First-principles data

formula	symmetry	theory	result
monoclinic CsCrUO6	#14	r2SCAN+U	Cs 5p electron count per atom (filled states) 6.0; occupied Cs 5p band center relative to the valence band maximum -6.65 eV; Cr 3d electron count per atom (filled states) 3.9; occupied Cr 3d band center relative to the valence band maximum -3.97 eV; U 6d electron count per atom (filled states) 1.7; occupied U 6d band center relative to the valence band maximum -3.83 eV
tetragonal Sr2Co4GaSi3	#99	DFT-r2SCAN	Si 3p electron count per atom (filled states) 3.2; centre of gravity of the occupied Si 3p states with respect to the Fermi energy -3.14 eV
V2Si4O11	P-1	r2SCAN+U	V 3d electron count per atom (filled states) 3.1; occupied V 3d band center relative to the valence band maximum -2.24 eV; Si 3p electron count per atom (filled states) 0.9; occupied Si 3p band center relative to the valence band maximum -6.23 eV; O 2p electron count per atom (filled states) 5.1; occupied O 2p band center relative to the valence band maximum -4.46 eV
triclinic CoSb(PO4)2	#2	r2SCAN+U	P 3p electron count per atom (filled states) 1.1; occupied P 3p band center relative to the valence band maximum -6.08 eV; O 2p electron count per atom (filled states) 5.0; occupied O 2p band center relative to the valence band maximum -3.93 eV